Calculated properties

* CdHgAs4 (F222): r²SCAN average volume per atom 26 A^3/atom
* tetragonal Na₂SrCaSb₂ (P4̄m2, no. 115), SL with (m, n) = (2, 2): HSE06 (remark: doubtful) CBM effective mass 0.53 mₑ